Simulation summary

At the PBEsol level, rhombohedral aluminum carbide (space group R3̄m) (+3% [0001] uniaxial strain, lateral dimensions fixed) shows a mean nearest-neighbour distance of 1.992 Å, a shortest bond length from C to its first coordination sphere of 1.960 Å and a longest C–neighbour distance in the first coordination sphere of 2.249 Å.

According to PBEsol, Al2 Co1 Ir1 (space group P4/mmm) (+2.4% [100] uniaxial strain, lateral dimensions fixed) has a mean nearest-neighbour distance of 2.520 Å, a shortest bond length from Al to its first coordination sphere of 2.496 Å and a longest Al–neighbour distance in the first coordination sphere of 3.066 Å.

At the r²SCAN level, Hf2 O10 Zr3 (space group C2/m) (+3% [001]/[010] shear strain) shows a mean nearest-neighbour distance of 2.174 Å, a shortest bond length from Zr to its first coordination sphere of 2.181 Å and a longest Zr–neighbour distance in the first coordination sphere of 2.226 Å.

According to PBEsol, N6 Nb5 (space group P6₃/mcm) (+3.6% [112̄0] uniaxial strain, lateral dimensions fixed) has a mean nearest-neighbour distance of 2.148 Å, a shortest bond length from Nb to its first coordination sphere of 2.130 Å and a longest Nb–neighbour distance in the first coordination sphere of 2.217 Å.

According to PBEsol, Ni1 Ru3 Si8 (space group R3̄m) (keeping the Co₃NiSi₈ lattice) has a mean nearest-neighbour distance of 2.283 Å and an average distance from the Ru site to its 8 nearest neighbors of 2.323 Å.

According to PBEsol, F1 Fe2 P1 (space group R3̄m) (keeping the Co₂PF lattice) has a mean nearest-neighbour distance of 2.231 Å and an average distance from the Fe site to its 6 nearest neighbors of 2.243 Å.

According to PBEsol, Al1 Cu1 La4 O8 (space group C2/m) (biaxially strained by +2.4% in the (010) plane, cell otherwise fixed) has a mean nearest-neighbour distance of 2.112 Å, a shortest bond length from Al to its first coordination sphere of 1.849 Å and a longest Al–neighbour distance in the first coordination sphere of 1.849 Å.

According to r²SCAN, BaSrHf2O6 (space group P4/mmm) (+2% uniaxial strain along [110], other dimensions held) has a mean nearest-neighbour distance of 2.239 Å, a shortest bond length from Hf to its first coordination sphere of 2.040 Å and a longest Hf–neighbour distance in the first coordination sphere of 2.094 Å.

According to r²SCAN, Ga1 N2 Sc1 (space group P3m1) (keeping the InGaN₂ lattice) has a mean nearest-neighbour distance of 2.019 Å and an average distance from the Sc site to its 4 nearest neighbors of 2.100 Å.

According to PBEsol, In2 Sn1 Ti12 Tl1 (space group P6̄m2) (+2.25% [0001] uniaxial strain, lateral dimensions fixed) has a mean nearest-neighbour distance of 2.898 Å, a shortest bond length from Sn to its first coordination sphere of 2.920 Å and a longest Sn–neighbour distance in the first coordination sphere of 2.940 Å.

At the PBEsol level, Ba3ZrSn2O9 (space group Pmmm) (on the lattice of Pb3ZrSn2O9) shows a mean nearest-neighbour distance of 2.215 Å and a mean first-shell distance at the Ba site of 2.899 Å.

At the PBEsol level, Ni1 Ta1 (space group Pm3̄m) (keeping the TaRu lattice) shows a mean nearest-neighbour distance of 2.721 Å and an average distance from the Ni site to its 8 nearest neighbors of 2.721 Å.

According to LDA, a 2D sheet of Mo1 S1 Se1 (in-plane uniaxial ε = +0.8%, ⊥ shortest lattice translation) has a mean nearest-neighbour distance of 2.425 Å, a thickness between the outermost atoms of 3.209 Å, a shortest bond length from Se to its first coordination sphere of 2.501 Å, a longest Se–neighbour distance in the first coordination sphere of 2.507 Å and a resulting in-plane strain in the transverse direction of -0.172 %.

According to PBEsol, Cs2 Cu1 F6 (space group Fm3̄m) (biaxially strained by -4.5% in the (001) plane, cell otherwise fixed) has a mean nearest-neighbour distance of 2.095 Å.

According to LDA, PtCu3As2 (space group P-4m2) (+3% shear strain between [001] and [110]) has a mean nearest-neighbour distance of 2.434 Å, a shortest bond length from Cu to its first coordination sphere of 2.365 Å and a longest Cu–neighbour distance in the first coordination sphere of 2.729 Å.

At the PBE level, Mg1 O3 Zn2 (space group Cmc2₁) (biaxially strained by +3% in the (001) plane, cell otherwise fixed) shows a mean nearest-neighbour distance of 2.037 Å, a shortest bond length from Mg to its first coordination sphere of 2.030 Å and a longest Mg–neighbour distance in the first coordination sphere of 2.034 Å.

At the PBEsol level, tin monoxide (space group R3̄m) (keeping the NiO lattice) shows a mean nearest-neighbour distance of 2.060 Å and an average distance from the Sn site to its 6 nearest neighbors of 2.060 Å.

At the PBEsol level, a 2D sheet of Nb1 S4 W1 (isotropic in-plane strain of +1%) shows a mean nearest-neighbour distance of 2.417 Å, a thickness between the outermost atoms of 3.108 Å, a shortest bond length from Nb to its first coordination sphere of 2.444 Å and a longest Nb–neighbour distance in the first coordination sphere of 2.471 Å.

According to PBE, Sn2 Ti2 Zn2 Zr1 (space group Fmmm) (keeping the ZrTi₂Cd₂Sn₂ lattice) has a mean nearest-neighbour distance of 2.841 Å and an average distance from the Zn site to its 9 nearest neighbors of 2.900 Å.

According to PBE, hafnium titanate (space group Pmn2₁) (+3.38% [001]/[010] shear strain) has a mean nearest-neighbour distance of 1.898 Å, a shortest bond length from O to its first coordination sphere of 1.799 Å and a longest O–neighbour distance in the first coordination sphere of 2.092 Å.

According to PBE, S1 Te1 Zn2 (space group P4̄m2) (biaxially strained by -2.25% in the (110) plane, cell otherwise fixed) has a mean nearest-neighbour distance of 2.434 Å, a shortest bond length from Zn to its first coordination sphere of 2.383 Å and a longest Zn–neighbour distance in the first coordination sphere of 2.590 Å.

According to LDA, a 2D sheet of Bi1 Nb1 Se4 (ε_yy = +1.5%, other strain components zero, y in-plane and ⊥ shortest lattice vector) has a mean nearest-neighbour distance of 2.614 Å, a thickness between the outermost atoms of 3.165 Å, a shortest bond length from Bi to its first coordination sphere of 2.842 Å and a longest Bi–neighbour distance in the first coordination sphere of 2.857 Å.

At the PBE level, cubic SrNbO₃ (biaxially strained by +1% in the (001) plane, cell otherwise fixed) shows a mean nearest-neighbour distance of 2.210 Å, a shortest bond length from Sr to its first coordination sphere of 2.886 Å and a longest Sr–neighbour distance in the first coordination sphere of 2.901 Å.

At the PBEsol level, O6 Pb1 Sr1 Ti2 (space group Amm2) (keeping the BaSrTi₂O₆ lattice) shows a mean nearest-neighbour distance of 2.014 Å and an average distance from the Pb site to its 12 nearest neighbors of 2.822 Å.

At the PBE level, a sheet of GeS (+0.5% biaxial strain in its plane) shows a mean nearest-neighbour distance of 2.422 Å, a thickness between the outermost atoms of 2.562 Å, a shortest bond length from S to its first coordination sphere of 2.422 Å and a longest S–neighbour distance in the first coordination sphere of 2.473 Å.

At the PBEsol level, Al2 Cd2 Li1 (space group P4/nmm) (keeping the LiZn₂Al₂ lattice) shows a mean nearest-neighbour distance of 2.590 Å and a mean first-shell distance at the Cd site of 2.693 Å.

According to PBE, Fe1 Ga2 (space group P4/mmm) (keeping the FeSi₂ lattice) has a mean nearest-neighbour distance of 2.337 Å and an average distance from the Ga site to its 5 nearest neighbors of 2.364 Å.

According to PBE, Ca2 O6 Sc1 Ta1 (space group Pmm2) (keeping the Pb₂ScTaO₆ lattice) has a mean nearest-neighbour distance of 2.037 Å and an average distance from the Ca site to its 6 nearest neighbors of 2.560 Å.

At the PBE level, In1 Ni1 Sb1 Zn1 (space group P3m1) (biaxially strained by +1.5% in the (0001) plane, cell otherwise fixed) shows a mean nearest-neighbour distance of 2.616 Å, a shortest bond length from In to its first coordination sphere of 2.703 Å and a longest In–neighbour distance in the first coordination sphere of 2.894 Å.

According to PBE+D3(BJ), ZrSn4S8Se2 (space group P3m1) (+1.5% biaxial strain in the (0001) plane, other dimensions held) has a mean nearest-neighbour distance of 2.616 Å, a shortest bond length from Se to its first coordination sphere of 2.702 Å and a longest Se–neighbour distance in the first coordination sphere of 2.703 Å.

According to PBEsol, ScN (space group F-43m) (on the lattice of InN) has a mean nearest-neighbour distance of 2.160 Å and an average distance from the Sc site to its 4 nearest neighbors of 2.160 Å.

According to rev-vdW-DF2, a 2D sheet of Ge2 Se1 Te1 (remark: doubtful) has a mean nearest-neighbour distance of 2.653 Å.